Calculated properties

bare TiN(100) versus amorphous Si3N4 with 4.3 NH2 and 4.3 NH per nm², initial uptake of tricarbonyl(trimethylenemethane)ruthenium after the inhibitor butanal (100 Pa; a full layer wherever it stays), precursor at 10 Pa by transition-state theory on r2SCAN+rVV10 (no better than guessing on published processes) (remark: this method missed its lab check on sticking probabilities; first steps on ideal surfaces, not a film's selectivity; one patch of a glass that a learned potential made; the limits are for a further step that takes 1 s or no time; the slab has a lower form; this approach missed its lab check on selectivity; uptake on TiN(100) is rough) → lower bound on log₁₀(r_TiN(100)/r_Si3N4) at 150 °C -21.6, lower bound on log₁₀(r_TiN(100)/r_Si3N4) at 250 °C -19.1, lower bound on log₁₀(r_TiN(100)/r_Si3N4) at 350 °C -18.0, upper limit of lg(R_TiN(100)/R_Si3N4) at T = 150 °C -17.6, upper limit of lg(R_TiN(100)/R_Si3N4) at T = 250 °C -12.8, upper limit of lg(R_TiN(100)/R_Si3N4) at T = 350 °C -11.1